crystal  symmetry  system  theory  result
MgIn$_2$Te$_2$Se$_2$  C2, No. 5  mobile holes (h⁺)  HSE06 with spin–orbit coupling  largest ratio of power factor to scattering time at room temperature 13 ×10¹⁰ W/(m K² s); largest ratio of power factor to scattering time at 600 K 32 ×10¹⁰ W/(m K² s); largest ratio of power factor to scattering time at 900 K 48 ×10¹⁰ W/(m K² s)
monoclinic InNbO$_4$  -  -  DFT-r2SCAN  static ε$_r$ 19.7
BaCa$_2$PdO$_5$  Immm, No. 71  n-type conduction  HSE06 with spin–orbit coupling  thermoelectric power at 600 K and a carrier density of 1e+18 cm⁻³ -604 μV K⁻¹; thermoelectric power at 600 K and a carrier density of 1e+19 cm⁻³ -408 μV K⁻¹; thermoelectric power at 600 K and a carrier density of 1e+20 cm⁻³ -230 μV K⁻¹; thermoelectric power at 600 K and a carrier density of 1e+21 cm⁻³ -73 μV K⁻¹
Gd$_5$V$_2$O$_{12}$  C2, No. 5  T = 300 K  r²SCAN+U  phonon thermal conductivity (κ$_{ph}$) 6.6 W/m-K; isotope-pure lattice thermal conductivity (LTC) 6.6 W/m-K; lattice thermal conductivity at a grain size of 100 nm 3.9 W/m-K; lattice component of thermal diffusivity 2.7 mm²/s; volumetric heat capacity at constant volume 2.46 MJ/(m³ K); anharmonic phonon linewidth as a percentage of phonon frequency (weighted by heat capacity) 2.2